{"compound": "Ca2SnPF3", "space_group": "P63mc", "method": "r2SCAN", "net spin moment [μB per atom]": 0.0}
{"compound": "TaOsC", "space_group": "P3", "method": "PBEsol", "theoretical density [g/cm³]": 17.30, "ΔE vs. competing phases [meV per atom]": 145, "density of states at the Fermi level [per eV per atom]": 0.43}
{"compound": "VCr₂AlC₂", "space_group": "P6₃/mmc", "system": "double counting: fixed, bands: r2scan, kelvin: 600", "method": "r²SCAN+DMFT at 600 K with a fixed double counting", "share of the density of states projected onto magnetic ions at the poorer gap edge in dynamical mean-field theory (0 if there is no gap or a wide band sets it) [%]": 0.00}
{"compound": "BaSrYTaO₆", "space_group": "P4₂/n", "method": "r2SCAN", "atomic volume [Å³/atom]": 15}